Nb<sub>3</sub>VZn<sub>2</sub>C<sub>2</sub> (P3m1) was studied in SevenNet-0 (machine-learned potential), where its shear modulus (Hill average) equals 50.31 GPa, its Young's modulus (Hill average) equals 135.8 GPa, its elastic constant C11 equals 222.7 GPa, its elastic constant C12 equals 121.9 GPa, its elastic constant C13 equals 118.1 GPa and its elastic constant C33 equals 199.6 GPa.
Within DFT (PBEsol), Li<sub>2</sub>BaI<sub>4</sub> (C2/m) (remark: doubtful: it relaxed to a cell whose proportions differ from the given one's by over 8%) is found to have a shear modulus (Hill average) of 3.58 GPa, a Young's modulus (Hill average) of 9.15 GPa, a Poisson's ratio (Hill average) of 0.279, a longitudinal speed of sound in a polycrystal of 1.685 km/s, a transverse speed of sound in a polycrystal of 0.933 km/s and an elastic Debye temperature of 92.03 K.